| Formula | Case | Method | Remark | Result |
|---|---|---|---|---|
| fivefold site of ScF3(100) | ligand transfer F* + HBr → Br* + HF, which hands Br to a top Sc atom (originally bonded to 5 F), 1.62 nm² cell | r2SCAN+rVV10 | the saddle covers only a later part of the step; the saddle may be that of another motion | Bader charge of the reacting Sc atom at the transition state 2.24 e; Bader charge of the reacting F atom at the transition state -0.74 e; Bader charge of the reacting H atom at the transition state 0.75 e; Bader charge of the reacting Br atom at the transition state -0.66 e |
| otherwise clean GaN(10-10) | reaction H* + H* → H2(g) (recombinative desorption) at two bonded surface atoms (Sc-H and N-H), 1.32 nm² cell | r2SCAN+rVV10 | - | Bader charge of the reacting Sc atom at the transition state 1.89 e; Bader charge of the reacting N atom at the transition state -1.57 e |